Formula, System, Method, Remark, "C 1s core-level binding energy (CLBE, from the surface's pre-adsorption vacuum level, aligned to one measured peak) [eV]"
dehydrated amorphous SiO2 surface exposing strained silicon atoms and bearing 1.4 free OH groups per square nanometer, "C atom (bonded to 3 C and Ru; one of 3 alike) of intact adsorbed (2,4-dimethylpentadienyl)(ethylcyclopentadienyl)ruthenium, adsorbed at a surface density of 0.69 × 10¹⁴ per cm²", r²SCAN ΔSCF on r²SCAN+rVV10 geometries, "its lab check passed, but had no case like this; one small patch, and a learned potential made the glass; the surface is metastable, as it has a lower form", 291.94